{"compound": "CdS (cadmium sulfide)", "space_group": "F-43m, no. 216", "system": "mode I cleavage on (111), interlayer spacing 2.54 Å at the cut, Cd termination on one face and S on the other", "method": "r²SCAN+rVV10 on r²SCAN geometries", "remark": "not checked against measurements", "peak traction (in rigid separation, estimated at r2SCAN's peak opening) [GPa]": 13.3}
{"compound": "NaCl", "space_group": "Fm-3m", "system": "cleavage on the (210) plane, cut between atomic planes 1.25 Å apart, with Na and Cl outermost on both sides", "method": "r²SCAN", "remark": "not checked against measurements; may be a few % off, from the grid", "peak traction (in rigid separation) [GPa]": 4.16, "opening at the peak traction [Å]": 0.6}
{"compound": "AlN (aluminum nitride)", "space_group": "F-43m, no. 216", "system": "mode I cleavage on (100), interlayer spacing 1.09 Å at the cut, N termination on one face and Al on the other", "method": "PBEsol on rescaled r²SCAN geometries", "remark": "not checked against measurements", "peak traction (in rigid separation, estimated at r2SCAN's peak opening) [GPa]": 82.8}